Simulation summary

| compound | space group | theory | result |
|---|---|---|---|
| Rb2LiRhH6 | No. 164 | r²SCAN | Rb 4p electron count per atom (filled states) 6.0; Rb 4p-band center vs. VBM (occupied states) -9.93 eV; Rh 4d electron count per atom (filled states) 8.4; Rh 4d-band center vs. VBM (occupied states) -0.96 eV; H 1s electron count per atom (filled states) 1.3; H 1s-band center vs. VBM (occupied states) -1.82 eV |
| Ba3AuSn3 | No. 12 | r²SCAN | Ba 5p electron count per atom (filled states) 6.0; Ba 5p-band center vs. EF (occupied states) -13.89 eV; Au 5d electron count per atom (filled states) 9.8; Au 5d-band center vs. EF (occupied states) -4.28 eV; Sn 5s electron count per atom (filled states) 1.6; Sn 5s-band center vs. EF (occupied states) -6.95 eV |